DFT results

At the r2SCAN level, Mg on Ga's site with added H near the interface of Si3N4 on the polar faces of GaN (5.9 Å into the GaN from interface 1, the Ga face, (0001), of GaN against Si3N4) (remark: one site in one model; shallow levels aren't counted) shows an equilibrium defect charge state across the full band gap of GaN of 0.00 e.
At the r2SCAN level, the Si_Ga defect near the Al₂O₃-on-GaN(0001) interface (3.5 Å into the GaN from interface 1, the Ga face, (0001), of GaN against Al2O3) (remark: one site in one model; shallow levels aren't counted) shows an equilibrium defect charge state across the full band gap of GaN of 1 e.
According to TASK, S replacing a dangling-bond N atom whose three back-bonds go to Ga, near the SiO₂/GaN interface on the polar faces of GaN (1.1 Å into the GaN from interface 2, the N face, (000-1), of GaN against SiO2) (remark: one site in one model; shallow levels aren't counted) has an equilibrium defect charge state across the full band gap of GaN of 0.00 e.
At the r2SCAN level, V_O near the HfO₂/GaN(0001) interface (4.7 Å into the amorphous HfO2 from interface 2, the N face, (000-1), of GaN against HfO2, at a site bonded to 3 Hf) (remark: one site in one model; shallow levels aren't counted; a lower structure may be missing) shows an equilibrium defect charge state across the full band gap of GaN of 2 e.